Calculated properties

CuAlF5 in Immm by DFT (PBEsol) → density of states within about 0.2 eV of the Fermi energy 0.255 states/eV per atom, spin polarization near the Fermi level -99.99 %, largest local spin magnetic moment μ_spin 0.761 Bohr magnetons
Sc3C in R-3c by DFT (PBEsol) → theoretical E_g 0.00 eV
Cd2InSbO6 in R3, under uniaxial strain of +0.75% in the [0001] direction by hybrid DFT (HSE06) → a-axis lattice constant 5.535 Å, length of lattice vector c 14.27 Å, mass density 7.336 g/cm³, average nearest-neighbour interatomic distance 2.053 Å, smallest first-neighbour distance of antimony 1.982 Å, maximum first-shell bond length around antimony 2.011 Å [lab value: unstrained Cd2InSbO6 (rhombohedral Mg3TeO6 type, R-3): density 7.01 g/cm³ (X-ray density)]
Sn4PbSe5 in I4/m by SG4 → mean atomic volume 26.5 Å³ per atom
Pb2SnHgTe4 in P2/m by DFT (PBEsol) → density of states within about 0.2 eV of the Fermi energy 0.260 states/eV per atom
LaGe4C4 in P-6m2 by PBEsol+D3(BJ) → formation energy 0.81 eV per atom
WS2F2 in Cmcm by r2SCAN+rVV10 → mass density 4.701 g/cm³, average nearest-neighbour interatomic distance 1.968 Å, length of lattice vector c 7.778 Å, mean radius of the first coordination shell around the sulfur site 2.116 Å
MgScAl6 in P4/mmm, (001) plane strained biaxially by +1% by revTPSS (remark: doubtful) → elastic strain energy 1.805 meV atom⁻¹